Calculated properties

With r²SCAN on HSE06 geometries, we obtain for Ga on Si's site next to Ga on Si's site in zinc-blende SiGe (space group F-43m) (an ordered alloy, charge -1, spin 1/2, about C2v symmetry, nucleus: Ge with 3 Si at 2.39 to 2.40 Å and 1 Ga at 2.45 Å, 3.92 Å from the atom with the most spin, mean of 2 alike) (remark: the cell is far too small for this state; the isotropic part lacks core polarization) a ⁷³Ge Fermi contact hyperfine interaction of -7.39 MHz and a b(⁷³Ge) (hyperfine tensor with A∥ = a + 2b) of -3.01 MHz.

Calculations on the Co_Ge defect in Ge (at the measured lattice, charge 0, spin 1/2, about C3v symmetry, nucleus: Ge with 4 Ge at 2.44 to 2.45 Å, 6.17 Å from the atom with the most spin, mean of 3 alike) with r²SCAN on HSE06 geometries (remark: may be spin-contaminated; the isotropic part lacks core polarization) yield a ⁷³Ge Fermi contact hyperfine interaction of -11.9 MHz and a b(⁷³Ge) (hyperfine tensor with A∥ = a + 2b) of -0.56 MHz.

With r²SCAN on HSE06 geometries, we obtain for the (N_O–Hf_Ge) defect complex in hexagonal GeO₂ (charge +1, spin 1, about C1 symmetry, nucleus: Ge with 3 O at 1.73 Å and 1 N at 1.90 Å, 1.9 Å from the atom with the most spin) (remark: the isotropic part lacks core polarization) a ⁷³Ge Fermi contact hyperfine interaction of 17.5 MHz and a b(⁷³Ge) (hyperfine tensor with A∥ = a + 2b) of 0.69 MHz.